| formula | method | remark | dissociation energy at 0 K [eV] |
|---|---|---|---|
| the gas-phase dissociation ZrCl2(OH)⁺ → ZrCl(OH) + Cl⁺ | ωB97M-V//ωB97X-D3(BJ) | not checked against measurements; a ground state's spin is unsure | 10.97 |
| dissociation of SbFCl₂⁻ into SbFCl and Cl⁻ in the gas phase | ωB97M-V//ωB97X-D3(BJ) | not checked against measurements | 1.62 |
| gas-phase dissociation Sc(OMe)2⁺ → Sc(OMe) + OCH3⁺ (rearranged) | ωB97M-V//ωB97X-D3(BJ) | not checked against measurements | 5.98 |
| unimolecular gas-phase decomposition of the rearranged RuO₃F₂ monocation to RuO₂F₂⁺ + O | ωB97M-V//ωB97X-D3(BJ) | not checked against measurements; unsure, as CCSD(T) disagrees | 2.62 |
| OsCl₃⁺ → Cl⁺ + OsCl₂ in the gas phase | ωB97M-V//ωB97X-D3(BJ) | not checked against measurements | 7.01 |
| PH₂⁺ formation via neutral loss of CF₃ from PH₂(CF₃)⁺ in the gas phase | ωB97M-V//ωB97X-D3(BJ) | not checked against measurements | 2.58 |
| gas-phase dissociation AlCpMe2⁻ (rearranged) → AlCpMe + CH3⁻ | ωB97M-V//ωB97X-D3(BJ) | not checked against measurements; the ion is at best metastable | 3.18 |
| CO⁺ formation by elimination of neutral MoBr(CO)₃ from gas-phase MoBr(CO)₄⁺ | ωB97M-V//ωB97X-D3(BJ) | not checked against measurements; a ground state's spin is unsure | 7.29 |
| the gas-phase dissociation SnMe3(OAc)⁻ (rearranged) → SnMe3 + OAc⁻ | ωB97M-V//ωB97X-D3(BJ) | not checked against measurements; the ion is at best metastable | 0.92 |
| BCl₂⁺ formation via neutral loss of H₂O from BCl₂(OH₂)⁺ in the gas phase | ωB97M-V//ωB97X-D3(BJ) | not checked against measurements | 1.99 |
| dissociation of SnBr₂⁻ into SnBr and Br⁻ in the gas phase | ωB97M-V//ωB97X-D3(BJ) | not checked against measurements | 1.74 |
| CO⁺ formation by elimination of neutral Fe(CO)₂ from gas-phase Fe(CO)₃⁺ | ωB97M-V//ωB97X-D3(BJ) | not checked against measurements; unsure, as CCSD(T) disagrees | 8.72 |